Calculated properties

According to r2SCAN+rVV10, FeCoPd4Ni5 [Cm] has a D(E) averaged from about 0.4 eV below to about 0.4 eV above EF of 0.840 states/eV per atom, a spin polarisation near the Fermi level of -66.30 % and a highest spin magnetic moment among all atomic sites of 3.276 μ_B.
At the r2SCAN level, the neutral Mg vacancy (V_Mg) in tetragonal MgTiZn6 [P4/mmm] (32 atoms per supercell) shows a D(E) averaged from about 0.4 eV below to about 0.4 eV above EF of 0.560 states/eV per atom.
At the HSE06 level, C-site N (N_C) (site 2 of 3) in rhombohedral C5Nb2Ti3 [R-3m] (on 1 of 20 sublattice sites) shows a D(E) averaged from about 0.4 eV below to about 0.4 eV above EF of 0.239 states/eV per atom.
According to TM, monoclinic Mo3S5Se3V [Pm] has a D(E) averaged from about 0.4 eV below to about 0.4 eV above EF of 0.339 states/eV per atom.
At the PBEsol level, Sr-site Ba (Ba_Sr) (site 1 of 2) in rhombohedral O6SbSr3 [R-3] (on 1 of 12 sublattice sites) (remark: doubtful: the average over energy may be far from the value at the Fermi level itself, and can even change the other way) shows a D(E) averaged from about 0.4 eV below to about 0.4 eV above EF of 0.822 states/eV per atom.
According to r2SCAN, a neutral Al-on-Fe antisite (13-fold site) in Fe6Al2B [P-62m] (27-atom cell) has a D(E) averaged from about 0.4 eV below to about 0.4 eV above EF of 0.461 states/eV per atom, a spin polarisation near the Fermi level of -54.21 %, a total magnetic moment per cell of 39.8 μ_B and a highest spin magnetic moment among all atomic sites of 2.640 μ_B.
According to r2SCAN+SOC, orthorhombic InLa2 [Pnma] has a D(E) averaged from about 0.4 eV below to about 0.4 eV above EF of 1.069 states/eV per atom.
At the MS1 level, the neutral Fe vacancy (V_Fe) in rhombohedral FeGeNi2O6 [R3] (40 atoms per supercell) shows a D(E) averaged from about 0.4 eV below to about 0.4 eV above EF of 0.128 states/eV per atom, a spin polarisation near the Fermi level of 78.63 %, a total magnetic moment per cell of 24 μ_B and a highest spin magnetic moment among all atomic sites of 4.100 μ_B.